Calculations on CaGe4O9 (C2) (biaxially strained by +1% in the (010) plane) with HSE06 yield a calculated smallest direct gap of 5.111 eV.
Calculations on CsKGeCl6 (F-43m) with HSE06 yield a calculated band gap of 3.6 eV.
Calculations on Ta2Rh (I4/mcm) with PET-OMat-S (machine-learned potential) (remark: without LO-TO splitting) yield a highest zone-center phonon of 306 cm⁻¹.
With r²SCAN, we obtain for Ba2Li2CoO2Se2 (I4/mmm) (remark: doubtful: the cell isn't fully relaxed) a formation energy of -1.9 eV per atom.
Calculations on SrNiF6 (R-3m) (ε_biax = -4.5% in the (11-20) plane, all other strains zero) with r²SCAN yield an energy relative to the unstrained cell of 31.41 meV/atom and a mean in-plane stress, positive in tension of -10.70 GPa.
With r²SCAN, we obtain for SnGeSi4 (P3m1) (+1.6% uniaxial strain along [0001]) a volume of 23 Å³ per atom.
With BEEF-vdW, we obtain for Ti2AlN (R-3m) a density of states within about 0.2 eV of the Fermi level of 0.466 states/eV per atom, a mean Fermi velocity of 3.204 10⁵ m/s, a Drude plasma energy (mean over directions) of 3.528 eV, a Drude plasma energy (in the basal plane) of 3.513 eV, a Drude plasma energy (along c) of 3.557 eV and a resistivity times mean free path, ρλ (mean over directions) of 15.78 10⁻¹⁶ Ω m².
Calculations on Ba4Nb2O9 (P63/m) with r²SCAN yield a volume of 18 Å³ per atom.
Calculations on Sc3SiC (Pm-3m) with r2SCAN+rVV10 yield a volume of 17 Å³ per atom.
With r²SCAN, we obtain for HfZrGe2As2 (P4mm) (remark: doubtful) a density of states within about 0.2 eV of the Fermi level of 0.336 states/eV per atom.
Calculations on Li2ScO2F (P-3m1) with PBEsol yield a volume of 10 Å³ per atom.
Calculations on Zn2GaAl (C2/m) (P = 12 GPa) with HISS (remark: without LO-TO splitting) yield a highest zone-center phonon of 315 cm⁻¹.
With r²SCAN, we obtain for Y2CdCu (P4/mmm) a volume of 24 Å³ per atom.
With HSE06, we obtain for TaSi (Pnma) (uniaxial strain ε = +0.5% along [001]) a calculated band gap of 0.0 eV.
With PBEsol, we obtain for NaSnCl3 (R3c) a volume of 28 Å³ per atom.
Calculations on LuSb2O4Cl (P4/mmm) with LDA yield a calculated band gap of 0.8 eV.